First-principles data

Q: What does r2SCAN give for Au5InTe (P4/mmm)?
A: The resistivity times mean free path along worst axis is 14.3 ×10⁻¹⁶ Ω m².

Q: What does r2SCAN give for Cu5ZnGa2 (P4/mmm)?
A: The resistivity times mean free path along worst axis is 8.98 ×10⁻¹⁶ Ω m².

Q: What does r2SCAN give for Rh2InP (Pmmn)?
A: The resistivity times mean free path along worst axis is 22.1 ×10⁻¹⁶ Ω m².

Q: What does r2SCAN give for YRhSi (P21/c)?
A: The resistivity times mean free path along worst axis is 42.5 ×10⁻¹⁶ Ω m².

Task: estimate the r2SCAN result for YSc2MgIn4 (R-3m).
Answer: resistivity times mean free path along worst axis 18.0 ×10⁻¹⁶ Ω m²

Q: What does r2SCAN give for Y5Zn2Bi (I4/mcm)?
A: The resistivity times mean free path along worst axis is 42.3 ×10⁻¹⁶ Ω m² and the spin polarisation of current is 7 %.

Q: What does r2SCAN give for SrCaAu2 (Amm2)?
A: The resistivity times mean free path along worst axis is 19.6 ×10⁻¹⁶ Ω m².

Q: What does r2SCAN give for TaNbNiPt (P4mm)?
A: The resistivity times mean free path along worst axis is 17.9 ×10⁻¹⁶ Ω m².

Task: estimate the r2SCAN+rVV10 result for CoPt2Te6 (P-31m).
Answer: resistivity times mean free path along worst axis 45.4 ×10⁻¹⁶ Ω m²

Task: estimate the r2SCAN result for Zr3Ti2Zn3 (Immm).
Answer: resistivity times mean free path along worst axis 67.7 ×10⁻¹⁶ Ω m² and spin polarisation of current 7 %

Task: estimate the r2SCAN result for Ca2ZnGe2 (C2/m).
Answer: resistivity times mean free path along worst axis 175 ×10⁻¹⁶ Ω m²

Q: What does r2SCAN give for ZrCo2Sn2 (Pmmn)?
A: The resistivity times mean free path along worst axis is 299 ×10⁻¹⁶ Ω m².

Task: estimate the r2SCAN result for AgAu8Ga2 (C2/m).
Answer: resistivity times mean free path along worst axis 18.6 ×10⁻¹⁶ Ω m²

Task: estimate the r2SCAN result for Ba2Sr9Ca (P4/mmm).
Answer: resistivity times mean free path along worst axis 61.4 ×10⁻¹⁶ Ω m² and spin polarisation of current 21 %

Task: estimate the r2SCAN result for Ba2Ag4Zn3Al (P-4m2).
Answer: resistivity times mean free path along worst axis 27.2 ×10⁻¹⁶ Ω m²

Q: What does r2SCAN give for LaNi2Cu3 (P6/mmm)?
A: The resistivity times mean free path along worst axis is 19.9 ×10⁻¹⁶ Ω m².

Task: estimate the r2SCAN result for Ca2La3Rh2 (C2/m).
Answer: resistivity times mean free path along worst axis 53.6 ×10⁻¹⁶ Ω m²

Q: What does r2SCAN give for BaMg2CoH8 (P-3m1)?
A: The resistivity times mean free path along worst axis is 30.2 ×10⁻¹⁶ Ω m².

Task: estimate the r2SCAN result for Sr2ZnNbO6 (C2/m).
Answer: resistivity times mean free path along worst axis 34.6 ×10⁻¹⁶ Ω m² and spin polarisation of current -99 %

Task: estimate the r2SCAN result for Fe5PdPt6 (Cmmm).
Answer: resistivity times mean free path along worst axis 16.5 ×10⁻¹⁶ Ω m² and spin polarisation of current 75 %

Q: What does r2SCAN give for V6CuAl5 (Immm)?
A: The resistivity times mean free path along worst axis is 35.5 ×10⁻¹⁶ Ω m².

Task: estimate the r2SCAN result for CaFeSi2 (P21/m).
Answer: resistivity times mean free path along worst axis 54.2 ×10⁻¹⁶ Ω m²

Q: What does r2SCAN+rVV10 give for BaAuSb2 (Cmcm)?
A: The resistivity times mean free path along worst axis is 135 ×10⁻¹⁶ Ω m².

Q: What does r2SCAN give for BaLaB12 (P4/mmm)?
A: The resistivity times mean free path along worst axis is 34.6 ×10⁻¹⁶ Ω m².